First-principles data

An O–vacancy defect pair (OC–VC) in 4H-SiC (P63mc) (4H polytype, charge +1, spin 1/2, on the hexagonal site of C and the quasi-cubic site of C, about Cs symmetry, nucleus: C with 4 Si at 1.87 to 2.03 Å, 3.42 Å from the atom with the most spin, mean of 2 alike) was studied in HSE06, where its ¹³C hyperfine A-tensor eigenvalue closest to zero equals 29.9 MHz, its ¹³C hyperfine tensor eigenvalue with the second-largest absolute value equals 30.2 MHz, its principal ¹³C hyperfine coupling constant of largest magnitude equals 45.3 MHz and its core spin-polarisation contribution to the ¹³C Fermi contact term equals -5.13 MHz.